Simulation summary

With r2SCAN+U, we obtain for Zn5Be4Fe3Si6O24 (No. 1) a fully quasiharmonic direction-averaged coefficient of linear thermal expansion at room temperature (r²SCAN+U) of 2.2 ppm/K, a degree of cancellation of the positive thermal expansivity contribution by negative-γ phonon modes at room temperature (Hubbard-corrected r2SCAN) of 32 % and a strength of the thermoelastic relaxation at room temperature from r2SCAN with a Hubbard U correction of 0.73 parts per thousand. With r2SCAN+U, we obtain for Nd7Mn9O28 (No. 6) a fully quasiharmonic direction-averaged coefficient of linear thermal expansion at room temperature (r²SCAN+U) of 7.2 ppm/K and a degree of cancellation of the positive thermal expansivity contribution by negative-γ phonon modes at room temperature (Hubbard-corrected r2SCAN) of 0.00 %.